Simulation summary

| compound | space group | case | method | result |
|---|---|---|---|---|
| Co3Ge3PdSi | No. 8 | copper-for-palladium substitution, 1 in every 4 substituted | DFT (PBEsol) | density of states within about 0.4 eV of the Fermi level 0.548 states/eV per atom |
| HfMoN6Zr4 | No. 6 | neutral antisite molybdenum on the zirconium sublattice (site 2 of 4), 24-atom simulation cell | HSE12s | density of states within about 0.4 eV of the Fermi level 0.361 states/eV per atom |
| AuNi6Zn5 | No. 10 | neutral antisite gold on the nickel sublattice (next to 2 Au, 4 Ni and 6 Zn), 24-atom simulation cell | rMS-RPBEl | density of states within about 0.4 eV of the Fermi level 0.402 states/eV per atom |
| MoS5SeTa2 | - | atomically thin sheet | r2SCAN-L | density of states within about 0.4 eV of the Fermi level 0.593 states/eV per atom |
| FeIr3 | No. 123 | - | DFT (PBEsol) | density of states within about 0.4 eV of the Fermi level 1.086 states/eV per atom; largest spin moment on one atom 2.262 μB |
| HfPtZn | No. 189 | vanadium-for-hafnium substitution, x_V = 16.7% | optB86b-vdW | density of states within about 0.4 eV of the Fermi level 0.680 states/eV per atom; net spin moment of the cell 0.000 μB; largest spin moment on one atom 0.000 μB |
| As2GaIn3N2 | No. 38 | neutral antisite nitrogen on the arsenic sublattice, 32-atom simulation cell | EV93 | density of states within about 0.4 eV of the Fermi level 0.116 states/eV per atom |
| Cu2InMg | No. 194 | neutral copper vacancy, 32-atom simulation cell | DFT-LDA | density of states within about 0.4 eV of the Fermi level 0.311 states/eV per atom |
| Al3Cu3Pt4 | No. 156 | - | r2SCAN meta-GGA | density of states within about 0.4 eV of the Fermi level 0.330 states/eV per atom |
| CaPPt | No. 198 | neutral nitrogen interstitial, 24-atom simulation cell | DFT (PBEsol) | density of states within about 0.4 eV of the Fermi level 0.364 states/eV per atom |
| RuAl6Si2 | P31m | neutral Si vacancy, 27-atom cell | DFT (PBEsol) | density of states within about 0.4 eV of the Fermi level 0.380 states/eV per atom |
| AlB4Mg | No. 191 | tin-for-magnesium substitution, 1 in every 4 substituted | MS-B86bl | density of states within about 0.4 eV of the Fermi level 0.106 states/eV per atom |